Simulation summary

| crystal | symmetry | system | functional | remark | result |
|---|---|---|---|---|---|
| hexagonal MoSi2C3 | P6_3mc, no. 186 | neutral carbon on the silicon site (CSi) (site 1 of 2), 48-atom cell | v2-sregTM | - | density of states within about 0.4 eV of the Fermi level 0.308 states/eV per atom |
| trigonal Hf2NiCu3Ga2 | P3m1, no. 156 | - | r2SCAN-L | - | density of states within about 0.4 eV of the Fermi level 0.439 states/eV per atom |
| Sc6Ag5Sn | Immm | (001) surface, 21.7 Å film | rev-vdW-DF2 | - | work function 3.80 eV |
| orthorhombic BaCaTi2O6 | Pmm2, no. 25 | - | HSE | - | hole mass (harmonic mean over directions) 1.203 m_e |
| Sr2GdO4 | Pbam | (100) surface, 6.1 Å film | HSE | - | net moment 0.86 μB/atom |
| orthorhombic Mg3CdHf4Bi4 | Amm2, no. 38 | - | GGA-PBEsol | - | energy of formation -0.22 eV/atom |
| rhombohedral Ir3Sn4 | R-3m, no. 166 | (10-11) face, 10.7 Å film | HISS | doubtful | density of states within about 0.2 eV of the Fermi level 0.394 states/eV per atom |
| tetragonal HfVAu4 | P4/mmm, no. 123 | (110) face, 9.8 Å film | GGA-PBEsol | - | net moment 0.27 μB/atom |
| tetragonal TiRu3Al2 | P4/mmm, no. 123 | neutral ruthenium vacancy (VRu) (next to 8 Al), 24-atom cell, from the pure elements | GGA-PBEsol | - | defect formation energy 1.55 eV |
| B6N3P2As | P3m1 | neutral P-on-B antisite (site 5 of 6), 48-atom cell, from the pure elements | r2SCAN+SOC | doubtful: it includes the strain energy of another functional's geometry | defect formation energy 5.52 eV |
| monoclinic Sn5S6 | C2/m, no. 12 | (110) face, 11.8 Å film | r²SCAN | doubtful: the cells may differ in a second way, such as a distortion that only some of them made, so their differences needn't come from the stated change | ionization energy 5.29 eV |
| tetragonal MgFeRh4Al2 | P4/mmm, no. 123 | - | r²SCAN | - | density of states within about 0.4 eV of the Fermi level 0.210 states/eV per atom; spin polarisation near the Fermi level 4.83 %; largest spin moment on one atom 3.376 μB |
| monoclinic Co3NiB4 | Cm, no. 8 | - | GGA-PBEsol | - | density of states within about 0.4 eV of the Fermi level 0.441 states/eV per atom; energy of mixing from CoB and NiB in the Cmcm structure -4.305 meV/atom |
| BaCa2Br6 | P-31m | neutral Br vacancy, 27-atom cell, from the pure elements | r2SCAN+D3(BJ)-ATM | - | defect formation energy 4.62 eV |
| monoclinic Pb3CdSSe3 | Cm, no. 8 | (010) face, 8.4 Å film | GGA-PBEsol | - | ionization energy 4.78 eV |
| tetragonal CeNi2P2 | I4/mmm, no. 139 | (100) face, 7.8 Å film | GGA-PBEsol | - | surface energy 1.76 J/m2 |
| tetragonal FeCo2S4 | I4_1/amd, no. 141 | neutral iron on the cobalt site (FeCo), 28-atom cell | DFT-LDA | - | density of states within about 0.4 eV of the Fermi level 0.813 states/eV per atom |
| tetragonal Ca2Ga5Al3 | P-4m2, no. 115 | neutral aluminum on the gallium site (AlGa) (site 3 of 4), 30-atom cell, from the pure elements | SOGGA | doubtful: it includes the strain energy of another functional's geometry | defect formation energy 0.24 eV |
| monoclinic FrGaS2 | C2/c, no. 15 | (100) face, 10.3 Å film | GGA-PBEsol | - | surface energy 0.20 J/m2 |
| rhombohedral B4P2AsSb | R3m, no. 160 | neutral antimony vacancy (VSb), 72-atom cell, from the pure elements | GGA-PBEsol | - | defect formation energy 2.58 eV |
| rhombohedral V3Mo3Sb2 | R32, no. 155 | (10-10) face, 10.1 Å film | r²SCAN | - | surface energy 2.13 J/m2 |
| orthorhombic La4SbSe2S | Imma, no. 74 | (110) face, 15.2 Å film | vdW-DF3-opt1 | - | work function 2.99 eV |
| Nb2WSi6 | C222 | Al substituting for Si (next to 2 Nb, 9 Si and 3 W), 4.17% Al | HSE | - | density of states within about 0.4 eV of the Fermi level 0.233 states/eV per atom |
| Ba3Ti2PbO9 | Amm2 | neutral Pb interstitial, 30-atom cell, from the pure elements | HSE | doubtful: it includes the strain energy of another functional's geometry | defect formation energy 8.82 eV |
| ScVO3 | Pnma | (001) surface, 7.5 Å film | r²SCAN | - | largest spin moment on one atom 1.619 μB |
| tetragonal Nb5Fe4Si4 | I4/m, no. 87 | neutral iron on the silicon site (FeSi), 26-atom cell, from the pure elements | SevenNet-0 (machine-learned potential) | - | defect formation energy 2.17 eV |
| cubic Be6CdHgS8 | F-43m, no. 216 | - | GGA-PBEsol | - | volume 16.7 Å³/atom |
| monoclinic W2CoRuCu3Ni | C2/m, no. 12 | - | AM05 | - | density of states within about 0.4 eV of the Fermi level 1.063 states/eV per atom; spin polarisation near the Fermi level 7.09 %; largest spin moment on one atom 0.649 μB |
| CuAu-type NbIr | - | tungsten atom occupying a niobium lattice site (WNb), 12.5% W | GGA-PBEsol | - | density of states within about 0.4 eV of the Fermi level 0.744 states/eV per atom |
| rhombohedral Zr3VS8 | R-3m, no. 166 | ultrathin sheet, 2 layers | r2SCAN+D3(BJ) | - | cleavage energy 0.34 J/m2 |
| Mg2InPN4 | Pmn21 | - | r²SCAN | - | bulk modulus 159 GPa |
| rhombohedral Zn7S4Te3 | R3m, no. 160 | neutral zinc vacancy (VZn) (site 3 of 7), 42-atom cell | r2SCANh | doubtful: the moment doesn't fit the electron count, so bands are partly filled on this k-mesh | calculated widest gap near the Fermi level 1.690 eV; calculated gap between filled and empty levels 0.000 eV; net spin moment of the cell 1 μB; largest spin moment on one atom 0.177 μB |